PbGe7 (space group R3, No. 146) was studied in r2SCAN+SOC, where its average DOS within approximately ±0.2 eV of the Fermi level equals 0.228 states/eV per atom.
Within TASK, Mg3RhCu2 (space group P-3m1, No. 164) is found to have an average DOS within approximately ±0.2 eV of the Fermi level of 0.336 states/eV per atom.
CaCo3ZnAl (space group P2/m) was studied in r2SCAN+rVV10, where its average DOS within approximately ±0.2 eV of the Fermi level equals 0.652 states/eV per atom, its spin polarisation near the Fermi level equals -28.09 % and its max. atomic spin moment ms equals 1.704 μB.
Nb6NiPt (space group Pm-3, No. 200) was studied in r2SCAN meta-GGA, where its average DOS within approximately ±0.2 eV of the Fermi level equals 1.100 states/eV per atom.
Eu4PtPd (space group C2/m) was studied in HISS, where its average DOS within approximately ±0.2 eV of the Fermi level equals 0.376 states/eV per atom, its spin polarisation near the Fermi level equals 6.87 % and its max. atomic spin moment ms equals 6.970 μB.
Within DFT-LDA, SrMn2P2 (space group P-3m1, No. 164) is found to have an average DOS within approximately ±0.2 eV of the Fermi level of 0.844 states/eV per atom, a spin polarisation near the Fermi level of -16.07 % and a max. atomic spin moment ms of 1.288 μB.
MgScAg2 (space group Fm-3m) (on the lattice of MgScCu2) was studied in r2SCAN-L, where its average DOS within approximately ±0.2 eV of the Fermi level equals 0.563 states/eV per atom and its Fermi velocity averaged over the Fermi surface equals 5.644 10⁵ m/s.
Within TM, MgScRh4 (space group F-43m) is found to have an average DOS within approximately ±0.2 eV of the Fermi level of 0.768 states/eV per atom.
Within DFT-LDA, KAgAlF6 (space group C2, No. 5) is found to have an average DOS within approximately ±0.2 eV of the Fermi level of 0.911 states/eV per atom.
Within GGA-PBEsol, Hf4Zr (space group I4/m) (on the lattice of Sc4Zr) is found to have an average DOS within approximately ±0.2 eV of the Fermi level of 1.520 states/eV per atom, a ħω_p (directional average) of 4.981 eV, an in-plane Drude plasma frequency of 5.080 eV, a c-axis Drude plasma frequency of 4.779 eV, a ρ × λ (directional average) of 7.911 10⁻¹⁶ Ω m² and a bulk resistivity × MFP, basal plane of 7.718 10⁻¹⁶ Ω m².
Within GGA-PBEsol, Ba3PtAu2As3 (space group R32, No. 155) is found to have an average DOS within approximately ±0.2 eV of the Fermi level of 0.205 states/eV per atom.
Within optB88-vdW, TiNbVBi (space group I4/mmm, No. 139) ((100)-plane biaxial strain: +0.5%) is found to have an average DOS within approximately ±0.2 eV of the Fermi level of 0.827 states/eV per atom.
Within DFT-LDA, AuAl (space group Pm-3m, No. 221) (using the PdAl cell parameters) is found to have an average DOS within approximately ±0.2 eV of the Fermi level of 0.279 states/eV per atom and a Fermi velocity averaged over the Fermi surface of 10.82 10⁵ m/s.
Within GGA-PBEsol, BaGa2Al4 (space group Cmmm, No. 65) is found to have an average DOS within approximately ±0.2 eV of the Fermi level of 0.326 states/eV per atom.
Zr4V2C3 (space group P31m) (on the lattice of Nb4V2C3) was studied in GGA-PBEsol, where its average DOS within approximately ±0.2 eV of the Fermi level equals 0.712 states/eV per atom.
TiZrWN3 (space group P-6, No. 174) was studied in HSE06 hybrid DFT, where its average DOS within approximately ±0.2 eV of the Fermi level equals 0.352 states/eV per atom.
Within GGA-PBEsol, Rh3Ag2Sb (space group P-3m1, No. 164) ((0001)-plane biaxial strain: +2.4%) is found to have an average DOS within approximately ±0.2 eV of the Fermi level of 0.924 states/eV per atom, a strain-induced change in total energy of 19.31 meV per atom and a mean biaxial stress (tension positive) of 7.999 GPa.
ordered Hf1.5Ti0.5CN (space group P-6m2, No. 187) was studied in GGA-PBEsol, where its average DOS within approximately ±0.2 eV of the Fermi level equals 0.301 states/eV per atom, its modulus of rigidity (Hill average) equals 120.0 GPa, its Hill-averaged Young's modulus equals 311.1 GPa, its C11 equals 486.8 GPa, its C12 equals 158.9 GPa and its C13 equals 106.5 GPa.
Within GGA-PBEsol, ordered NbAs0.25P0.75 (space group C2, No. 5) (+1.5% (001) biaxial strain, out-of-plane dimension fixed) is found to have an average DOS within approximately ±0.2 eV of the Fermi level of 0.130 states/eV per atom, a strain-induced change in total energy of 10.45 meV per atom and a mean biaxial stress (tension positive) of 6.707 GPa.
Within SCAN, Mg2YSi2 (space group P4/mmm, No. 123) ((001)-plane biaxial strain: -0.8%) is found to have an average DOS within approximately ±0.2 eV of the Fermi level of 0.323 states/eV per atom.
Within rMS-RPBEl, ZrZnGa (space group F-43m, No. 216) is found to have an average DOS within approximately ±0.2 eV of the Fermi level of 0.524 states/eV per atom and a Fermi velocity averaged over the Fermi surface of 4.974 10⁵ m/s.
NaRb4NBr2 (space group R-3m) was studied in r2SCAN meta-GGA, where its average DOS within approximately ±0.2 eV of the Fermi level equals 0.607 states/eV per atom.
ordered Hf0.5Ti0.5V2 (space group F-43m, No. 216) was studied in r2SCAN meta-GGA, where its average DOS within approximately ±0.2 eV of the Fermi level equals 2.489 states/eV per atom.
Within HSE06 hybrid DFT, LaMnCoP2 (space group I-4m2, No. 119) is found to have an average DOS within approximately ±0.2 eV of the Fermi level of 0.467 states/eV per atom, a modulus of rigidity (Hill average) of 89.14 GPa, a Hill-averaged Young's modulus of 217.0 GPa, a C11 of 324.7 GPa, a C12 of 69.96 GPa and a C13 of 91.17 GPa.